DFT results

| Compound | Case | Method | Remark | Result |
|---|---|---|---|---|
| bare Ir(111) | ordered monolayer of the phosphonic acid C6H2F5O3P (R-PO(OH)2 → RPO3H* + ½ H2, R = pentafluorophenyl), 3.14 molecules per nm², 2 per cell | BEEF-vdW on rev-vdW-DF2 geometries | this kind of calculation missed its lab check; such changes were mostly too negative | change in work function on coating -0.70 eV |
| a rearranged form of amorphous Si3N4 with NH2 and NH, after adsorbing 0.9 HCl per nm² | 1.16 nm² cell | r2SCAN+rVV10 | a rebuilt layer, which a real surface needn't reach; one patch of a glass that a learned potential made; the starting surface has a lower form | mean Bader charge (added H bonded to 1 N) 0.43 e |
| a bilayer of H-WSeTe (Se-W-Te from the bottom) midway between AbA BaB and AbA CbC stacking | sites lettered from the bottom, anions in capitals | optB86b-vdW | not checked against measurements; sensitive to the choice of valence shells | energy relative to AbA BaB stacking 32.36 meV per unit cell; interlayer spacing between the facing atomic planes 3.474 Å |
| amorphous Ga2O3 | Ga atom (bonded to 4 O; 3.27 Å from the defect) at an O vacancy holding one H (charge -1; as H on metal; the missing O was bonded to 3 Ga; nearest metals Ga at 1.7 Å, Ga at 1.9 Å, Ga at 2.1 Å, Ga at 3.1 Å and Ga at 3.3 Å) | LAK on r2SCAN geometries | such values missed their lab check; a learned potential made the glass; metals trap two of the electrons; includes a lasting rearrangement of the glass; the sign means little, as η is near 1 | quadrupole coupling C_Q of ⁷¹Ga 16.6 MHz |
| dissociation of adsorbed HCl into Cl and H on the mixed Al/Rh-terminated (110) surface of RhAl at a precoverage of 6.9 Cl per nm² | simulation cell of 1.01 nm² in the surface plane | harmonic transition-state theory on optB88-vdW//rev-vdW-DF2 | the same calculation in rev-vdW-DF2 missed its lab check on clean surfaces' barriers | log10 of the backward rate constant in s⁻¹ (300 °C, per site at unit coverages) 3.8 |
| α-cristobalite SiO2(101) with OSi(CH3)3 and OH surface densities of 2.4 and 2.4 nm⁻², respectively | band of the symmetric Si-C stretch of CH3 bonded to Si (one mode per cell) at the reacting site after the step O-H* + SiMe3(NMe2) → O-SiMe3* + HNMe2, lateral cell size 1.6 nm² | rev-vdW-DF2 | such values missed their lab check in r2SCAN+rVV10; one of several forms of this termination; the product may have lower forms; less sure, as it couples to atoms that were held | harmonic wavenumber 585 cm-1 |
| a-InZnO (In:Zn = 5:1) | O atom (bonded to 3 In and 1 Zn at 1.97 to 2.36 Å), pristine, quenched model 6 | r2SCAN | such values missed their lab check; a learned potential made the glass | quadrupole coupling C_Q of ¹⁷O 4.19 MHz; field-gradient asymmetry η 0.61 |
| rock-salt GaN co-doped with 4.17 at.% Zn and 4.17 at.% Sn (cation basis) | relaxed lattice parameters and positions (zero stress), one Ga44Zn2Sn2N48 SQS, no configurational averaging | r2SCAN+rVV10 | not checked against measurements | lattice constant a 4.233 Å |
| a-GaZnO (Ga:Zn = 1:2) | O atom (bonded to 4 Zn; 3.33 Å from the defect) at an O vacancy with one H 3.9 Å away (charge -1; as H on metal; the missing O was bonded to 4 Zn; the metals nearest to the vacant site are Zn at 1.6 Å, Zn at 1.8 Å, Zn at 1.9 Å, Zn at 2.1 Å and Zn at 2.9 Å) | r2SCAN | such values missed their lab check; a learned potential made the glass; it may ionize in a larger cell; metals trap two of the electrons, and in HSE06 such forms are almost never as stable as charge +1 | quadrupole coupling C_Q of ¹⁷O 1.79 MHz; field-gradient asymmetry η 0.20 |
| Al monomer at an A step (square microfacet) on Zn(0001) | - | r2SCAN+rVV10 | the adatom is metastable, as it's lower once it enters or rearranges the surface | distance to the nearest Zn atom (at the step's foot) 2.55 Å; Bader charge (at the step's foot) 0.72 e; magnitude of its Hirshfeld spin moment (at the step's foot) 0.00 μB |
| SiH3 adsorbed on a Ni/Si-terminated NiSi(111) slab already carrying 1.3 iPr-amd per nm² | 1.54 nm² cell, iPr-amd: N,N'-diisopropylacetamidinate | r2SCAN+rVV10//rev-vdW-DF2 | the same calculation in rev-vdW-DF2 missed its lab check on clean surfaces; the clean surface's cell may differ in width | change in adsorption energy from the clean surface (positive if weaker) 0.11 eV |
| clean InN (10-10) | reaction Al(CH3)3(g) → Al(CH3)2* + CH3* (dissociative adsorption; Al(CH3)2 goes to the N atom and CH3 to the In atom) at two top atoms that face each other across a trough (bare In and bare N), 1.61 nm² slab cell | RPBE//r2SCAN+rVV10 | r2SCAN+rVV10 missed its lab check on barriers | activation barrier (from the adsorbed state) -0.05 eV; transition-state energy (relative to the separated reactants) -1.13 eV; reverse barrier 0.06 eV; overall barrier (largest rise from any state to a later one) 0.00 eV |